Cu-Au-Ga compound Cu₂AuGa [Pmmn]
functional: r²SCAN
optical absorption per unit volume of a small spherical particle in water between 400 and 700 nm: 22 μm²/μm³
optical absorption per unit volume of a small spherical particle in water between 700 and 1350 nm: 2.4 μm²/μm³

platinum silver antimonide (Pt₆AgSb) [Fm3̄m]
functional: r²SCAN
optical absorption per unit volume of a small spherical particle in water between 400 and 700 nm: 12 μm²/μm³
optical absorption per unit volume of a small spherical particle in water between 700 and 1350 nm: 3.7 μm²/μm³

Sr-Pd-Al compound SrPd₂Al [R3̄m]
functional: r²SCAN
optical absorption per unit volume of a small spherical particle in water between 400 and 700 nm: 32 μm²/μm³
optical absorption per unit volume of a small spherical particle in water between 700 and 1350 nm: 4.8 μm²/μm³

CaMg3Ag4 [P4/mmm]
functional: r²SCAN
optical absorption per unit volume of a small spherical particle in water between 400 and 700 nm: 16 μm²/μm³
optical absorption per unit volume of a small spherical particle in water between 700 and 1350 nm: 1.9 μm²/μm³